HISS predicts that a Si vacancy with added 4 H near the interface of nitrided SiO2 on 4H-SiC(11-20) (interface 1, 2.2 Å inside the 4H-SiC) (remark: one site in one model; a nearby site is lower; a lower state of another sort isn't counted; not checked against measurements) has a binding energy (positive if bound) relative to 4 free H atoms (Fermi level at the CBM of 4H-SiC) of 13.99 eV.